Computed values

zinc on the aluminum site near the interface of a-Al₂O₃ on a-InGa₃Zn₂O₈, 1.5 Å into the amorphous Al2O3 from interface 1, at a site bonded to 4 O by hybrid DFT (HSE06) (remark: one site in one model; the glass itself may hold the carrier; this method missed its lab check) -> trap energy E_T − E_V for the 0/-1 transition, with respect to the a-InGa₃Zn₂O₈ valence band 0.73 eV, (0/-1) charge transition level below the CBM of amorphous InGa₃Zn₂O₈ 2.13 eV, trap energy E_T − E_V for the 0/-1 transition, with respect to the a-Al₂O₃ valence band 0.45 eV, (0/-1) charge transition level below the CBM of amorphous Al₂O₃ 4.99 eV
Mg on Ga's site near the interface of amorphous HfO2 on amorphous InGa3Zn2O8, 0.5 Å into the amorphous InGa3Zn2O8 from interface 2, at a site bonded to 4 O by DFT (r2SCAN) (remark: one site in one model; a metastable level in HSE06; the same calculation in HSE06 missed its lab check) -> trap energy E_T − E_V for the 0/-1 transition, with respect to the a-InGa₃Zn₂O₈ valence band 0.24 eV